First-principles data

Sr3B3N4SCl [Cmc21] by r2SCAN+rVV10 -> volume 18 Å³ per atom
CsIr4Al3Ge (cesium iridium aluminum germanide) [P4/nmm] by r2SCAN -> volume 18 Å³ per atom
Sc7ThN8 (scandium thorium nitride) [Fm-3m] by r2SCAN -> shear modulus 140 GPa, Young's modulus 341 GPa
GaOF [P-3] by r2SCAN+rVV10 -> energy of formation -2.4 eV per atom